Simulation summary

1. sodium dysprosium niobium oxide NaDy2NbO6 (P2_1/c, monoclinic), gap: G0W0: the Bethe-Salpeter equation (on r²SCAN's bands) binding energy of the lowest singlet exciton by the Bethe-Salpeter equation 1.313 eV, height of the first bright exciton above the lowest singlet 220 meV, separation of the lowest singlet from the first that isn't dark 220 meV, total oscillator strength of the first bright exciton 0.21 per nm³, best-polarised oscillator strength of the first bright exciton 0.6 per nm³, height of the lowest singlet exciton above the lowest triplet 288.5 meV
2. intermetallic MgAg4 (I4/m, tetragonal): r2SCAN magnetic moment 0.00 μB per atom
3. iron cobalt silicide FeCo2Si6 (Cmcm, orthorhombic): r2SCAN formation energy -0.32 eV per atom
4. ordered Ga0.6Al1.4Se3 (Cc, monoclinic): r2SCAN magnetic moment 0.00 μB per atom